Computed values

1. HfSiO4 (space group I41/amd), P on Si's site next to Ti on Hf's site, in its lowest form at each charge: HSE06 hybrid DFT (remark: the supercell may bias an open shell's anisotropy; not checked against measurements) change in defect formation energy at -1.5% volumetric strain under hydrostatic deformation, charge state -1, Fermi level at the VBM 63 meV, change in defect formation energy at +1.5% volumetric strain under hydrostatic deformation, charge state -1, Fermi level at the VBM -80 meV, ΔE_form (-2% biaxial strain, (001) plane, q = -1, E_F at VBM) 102 meV, ΔE_form (+2% biaxial strain, (001) plane, q = -1, E_F at VBM) -211 meV, strain-induced shift in formation energy for the lowest-energy defect orientation, uniaxial stress along [100], -1% strain, q = -1, E_F = E_VBM 22 meV, strain-induced shift in formation energy for the lowest-energy defect orientation, uniaxial stress along [100], +1% strain, q = -1, E_F = E_VBM -50 meV
2. diamond cubic Si (space group Fd-3m), Au on Si's site next to interstitial Fe, in its lowest form at each charge: HSE06 hybrid DFT (remark: the spin is unsure) ΔE_f (q = 0) at a hydrostatic volume change ΔV/V_0 = -1.5% 78 meV, ΔE_f (q = 0) at a hydrostatic volume change ΔV/V_0 = +1.5% -77 meV, change in defect formation energy at -2% biaxial strain in the (001) plane, most favorable orientation, charge state 0 -19 meV, change in defect formation energy at +2% biaxial strain in the (001) plane, most favorable orientation, charge state 0 -371 meV, strain-induced shift in formation energy for the lowest-energy defect orientation, uniaxial stress along [110], -1% strain, q = 0 -45 meV, strain-induced shift in formation energy for the lowest-energy defect orientation, uniaxial stress along [110], +1% strain, q = 0 -95 meV
3. alpha-Al2O3 (space group R-3c), Ca_Al-F_O complex, most stable geometry for each charge state: HSE06 hybrid DFT (remark: not checked against measurements) change in defect formation energy at -1.5% volumetric strain under hydrostatic deformation, charge state -2, Fermi level at the VBM 435 meV, change in defect formation energy at +1.5% volumetric strain under hydrostatic deformation, charge state -2, Fermi level at the VBM -434 meV, ΔE_form (-2% biaxial strain, (001) plane, q = -2, E_F at VBM) 959 meV, ΔE_form (+2% biaxial strain, (001) plane, q = -2, E_F at VBM) -1546 meV, strain-induced shift in formation energy for the lowest-energy defect orientation, uniaxial stress along [100], -1% strain, q = -2, E_F = E_VBM 151 meV, strain-induced shift in formation energy for the lowest-energy defect orientation, uniaxial stress along [100], +1% strain, q = -2, E_F = E_VBM -292 meV
4. cubic BAs (space group F-43m), Si_B-V_B complex, most stable geometry for each charge state: HSE06 hybrid DFT (remark: not checked against measurements) change in defect formation energy at -1.5% volumetric strain under hydrostatic deformation, charge state -2, Fermi level at the VBM 148 meV, change in defect formation energy at +1.5% volumetric strain under hydrostatic deformation, charge state -2, Fermi level at the VBM -153 meV, strain-induced change in formation energy of the defect in charge state -2 with the Fermi level at the valence band maximum, most favourable orientation, (001) biaxial strain of -2% 44 meV, strain-induced change in formation energy of the defect in charge state -2 with the Fermi level at the valence band maximum, most favourable orientation, (001) biaxial strain of +2% -740 meV, strain-induced shift in formation energy for the lowest-energy defect orientation, uniaxial stress along [110], -1% strain, q = -2, E_F = E_VBM -81 meV, strain-induced shift in formation energy for the lowest-energy defect orientation, uniaxial stress along [110], +1% strain, q = -2, E_F = E_VBM -185 meV
5. monoclinic HfO2 (space group P21/c), Nb on Hf's site next to Y on Hf's site, in its lowest form at each charge: HSE06 hybrid DFT (remark: the supercell may bias an open shell's anisotropy; not checked against measurements) change in defect formation energy at -1.5% volumetric strain under hydrostatic deformation, charge state -1, Fermi level at the VBM 108 meV, change in defect formation energy at +1.5% volumetric strain under hydrostatic deformation, charge state -1, Fermi level at the VBM -97 meV, ΔE_form (-2% biaxial strain, (001) plane, q = -1, E_F at VBM) 263 meV, ΔE_form (+2% biaxial strain, (001) plane, q = -1, E_F at VBM) -239 meV, ΔE_f (q = -1, E_F = E_VBM) at -1% strain under uniaxial stress along [100] 71 meV, ΔE_f (q = -1, E_F = E_VBM) at +1% strain under uniaxial stress along [100] -73 meV
6. wurtzite ZnO (space group P63mc), Ag on Zn's site next to a vacancy of Zn, in its lowest form at each charge: HSE06 hybrid DFT (remark: not checked against measurements) change in defect formation energy at -1.5% volumetric strain under hydrostatic deformation, charge state -1, Fermi level at the VBM 24 meV, change in defect formation energy at +1.5% volumetric strain under hydrostatic deformation, charge state -1, Fermi level at the VBM -50 meV, ΔE_form (-2% biaxial strain, (001) plane, q = -1, E_F at VBM) 1 meV, ΔE_form (+2% biaxial strain, (001) plane, q = -1, E_F at VBM) -140 meV, strain-induced shift in formation energy for the lowest-energy defect orientation, uniaxial stress along [100], -1% strain, q = -1, E_F = E_VBM -25 meV, strain-induced shift in formation energy for the lowest-energy defect orientation, uniaxial stress along [100], +1% strain, q = -1, E_F = E_VBM -55 meV
7. monoclinic Ga2O3, Fe_Ga-Si_Ga complex, most stable geometry for each charge state: HSE06 hybrid DFT (remark: the pair may not be bound; the supercell may bias an open shell's anisotropy; not checked against measurements) change in defect formation energy at -1.5% volumetric strain under hydrostatic deformation, charge state +2, Fermi level at the VBM -88 meV, change in defect formation energy at +1.5% volumetric strain under hydrostatic deformation, charge state +2, Fermi level at the VBM 82 meV, ΔE_form (-2% biaxial strain, (001) plane, q = +2, E_F at VBM) -173 meV, ΔE_form (+2% biaxial strain, (001) plane, q = +2, E_F at VBM) 345 meV, ΔE_f (q = +2, E_F = E_VBM) at -1% strain under uniaxial stress along [100] -36 meV, ΔE_f (q = +2, E_F = E_VBM) at +1% strain under uniaxial stress along [100] 35 meV
8. 4H-SiC (space group P63mc), C on Si's site next to interstitial C, in its lowest form at each charge: HSE06 hybrid DFT (remark: not checked against measurements) change in defect formation energy at -1.5% volumetric strain under hydrostatic deformation, charge state +1, Fermi level at the VBM 10 meV, change in defect formation energy at +1.5% volumetric strain under hydrostatic deformation, charge state +1, Fermi level at the VBM -10 meV, ΔE_form (-2% biaxial strain, (001) plane, q = +1, E_F at VBM) 61 meV, ΔE_form (+2% biaxial strain, (001) plane, q = +1, E_F at VBM) 70 meV, strain-induced shift in formation energy for the lowest-energy defect orientation, uniaxial stress along [100], -1% strain, q = +1, E_F = E_VBM -73 meV, strain-induced shift in formation energy for the lowest-energy defect orientation, uniaxial stress along [100], +1% strain, q = +1, E_F = E_VBM -38 meV
9. wurtzite AlN (space group P63mc), C_N-Y_Al complex, most stable geometry for each charge state: HSE06 hybrid DFT (remark: the pair may not be bound; not checked against measurements) change in defect formation energy at -1.5% volumetric strain under hydrostatic deformation, charge state -1, Fermi level at the VBM 323 meV, change in defect formation energy at +1.5% volumetric strain under hydrostatic deformation, charge state -1, Fermi level at the VBM -317 meV, ΔE_form (-2% biaxial strain, (001) plane, q = -1, E_F at VBM) 1088 meV, ΔE_form (+2% biaxial strain, (001) plane, q = -1, E_F at VBM) -1096 meV, strain-induced shift in formation energy for the lowest-energy defect orientation, uniaxial stress along [100], -1% strain, q = -1, E_F = E_VBM 195 meV, strain-induced shift in formation energy for the lowest-energy defect orientation, uniaxial stress along [100], +1% strain, q = -1, E_F = E_VBM -200 meV
10. tetragonal rutile SnO2, Fe_Sn defect, most stable geometry for each charge state: HSE06 hybrid DFT (remark: the supercell may bias an open shell's anisotropy; not checked against measurements) ΔE_f (q = 0) at a hydrostatic volume change ΔV/V_0 = -1.5% -104 meV, ΔE_f (q = 0) at a hydrostatic volume change ΔV/V_0 = +1.5% 93 meV, change in defect formation energy at +2% biaxial strain in the (001) plane for charge state 0 -25 meV, change in defect formation energy at -1% strain under uniaxial stress along [100], charge state 0 -2 meV, change in defect formation energy at +1% strain under uniaxial stress along [100], charge state 0 0 meV
11. fcc Co, Sb_Co defect: RPBE (remark: this method missed its lab check) formation energy change ΔE_form for a -1.5% hydrostatic change in cell volume 155 meV, formation energy change ΔE_form for a +1.5% hydrostatic change in cell volume -148 meV, formation energy relative to the unstrained crystal at -2% biaxial strain in the (111) plane 312 meV, formation energy relative to the unstrained crystal at +2% biaxial strain in the (111) plane -274 meV, formation energy relative to the unstrained crystal at -1% strain under [100] uniaxial stress 28 meV, formation energy relative to the unstrained crystal at +1% strain under [100] uniaxial stress -26 meV
12. diamond-cubic Ge (space group Fd-3m), Ga on Ge's site next to a vacancy of Ge, in its lowest form at each charge: HSE06 hybrid DFT (remark: the spin is unsure) change in defect formation energy at -1.5% volumetric strain under hydrostatic deformation, charge state -1, Fermi level at the VBM -91 meV, change in defect formation energy at +1.5% volumetric strain under hydrostatic deformation, charge state -1, Fermi level at the VBM 67 meV, strain-induced change in formation energy of the defect in charge state -1 with the Fermi level at the valence band maximum, most favourable orientation, (001) biaxial strain of +2% -117 meV, strain-induced shift in formation energy for the lowest-energy defect orientation, uniaxial stress along [110], -1% strain, q = -1, E_F = E_VBM -126 meV, strain-induced shift in formation energy for the lowest-energy defect orientation, uniaxial stress along [110], +1% strain, q = -1, E_F = E_VBM -30 meV